DFT results

At the ωB97X-D3(BJ) level, the gas-phase TS for protolytic formation of Al(C2H5)(NH2)2 from Al(C2H5)2(NH2) and NH3 with release of C2H6 (singlet reaction channel) shows a Al-C distance (breaking bond) of 2.17 Å, a Al-C Mayer bond order (breaking bond) of 0.58, a H-N distance (breaking bond) of 1.31 Å, a H-N Mayer bond order (breaking bond) of 0.43, a Al-N distance (forming bond) of 1.93 Å and a Al-N Mayer bond order (forming bond) of 0.68.
At the ωB97X-D3(BJ) level, the gas-phase ligand exchange Al(CH3)2Cl + Al(N(CH3)2)3 → Al(N(CH3)2)(CH3)Cl + Al(N(CH3)2)2(CH3) shows a Al-C distance (reacting bond in the first reactant) of 1.94 Å, a Al-C Mayer bond order (reacting bond in the first reactant) of 1.10, a Hirshfeld charge on the Al in the first reactant of 0.58 e, a Al-N distance (reacting bond in the second reactant) of 1.78 Å, a Al-N Mayer bond order (reacting bond in the second reactant) of 1.11 and a Hirshfeld charge on the Al in the second reactant of 0.58 e.